Computed values

Task: estimate the r2SCAN result for Be₃HgSTe₃ [No. 38].
Answer: harmonic mean of the directional hole effective masses 0.266 m0

Q: What does vdW-DF3-opt1 give for YScIn2N4 [P4mm]?
A: The harmonic mean of the directional hole effective masses is 0.754 m0.

Task: estimate the LDA result for Bi₄Pd₄Zr₃ [No. 121] (remark: doubtful: the gap is so narrow that the bands may be inverted).
Answer: harmonic mean of the directional hole effective masses 0.562 m0

Q: What does r2SCAN give for LiNa₃H₄Te₄ [No. 1] (remark: doubtful)?
A: The harmonic mean of the directional hole effective masses is 0.958 m0, the G_Hill is 2.64 GPa, the Young's modulus E in the Hill approximation is 7.27 GPa, the polycrystalline Poisson's ratio ν (Hill average) is 0.380 and the vL (polycrystal) is 2.192 km/s.

Q: What does LDA give for MgBa₄S₅ [No. 166]?
A: The harmonic mean of the directional hole effective masses is 0.605 m0.

Q: What does MGGAC give for BiSbIn2S6 [Pm] (remark: doubtful)?
A: The harmonic mean of the directional hole effective masses is 0.968 m0.

Task: estimate the LDA result for AlGa3O4F4 [P3m1].
Answer: harmonic mean of the directional hole effective masses 2.235 m0

Task: estimate the HISS result for Mn₂Sr₂OS₂F₂ [No. 139] (remark: doubtful).
Answer: harmonic mean of the directional hole effective masses 1.700 m0

Task: estimate the LMBJ result for Ga₂InAlSb₃As [No. 8].
Answer: harmonic mean of the directional hole effective masses 0.135 m0

Q: What does PBEsol give for Cd2BeSeTe2 [Imm2]?
A: The harmonic mean of the directional hole effective masses is 0.193 m0, the G_Hill is 18.62 GPa, the Young's modulus E in the Hill approximation is 49.69 GPa, the polycrystalline Poisson's ratio ν (Hill average) is 0.335 and the vL (polycrystal) is 3.635 km/s.

Task: estimate the PBEsol result for SnRaCl₃F₃ [No. 1] (remark: doubtful).
Answer: harmonic mean of the directional hole effective masses 6.144 m0

Task: estimate the r2SCAN+rVV10 result for ZnHg₂PbS₄ [No. 160].
Answer: harmonic mean of the directional hole effective masses 0.427 m0

Q: What does r2SCAN give for TaLuO₄ [No. 88]?
A: The harmonic mean of the directional hole effective masses is 2.031 m0.

Q: What does r2SCAN give for Li₄Ge₄AsP₃ [No. 160]?
A: The harmonic mean of the directional hole effective masses is 0.435 m0 and the maximum zone-centre phonon frequency ω_max of the modelled cell is 365.5 cm^-1.

Q: What does HSE06+D3(BJ) give for Te₃SeO₈ [No. 6]?
A: The harmonic mean of the directional hole effective masses is 1.283 m0 and the maximum zone-centre phonon frequency ω_max of the modelled cell is 891.9 cm^-1.

Task: estimate the PBEsol result for BaTeI [No. 71].
Answer: harmonic mean of the directional hole effective masses 1.242 m0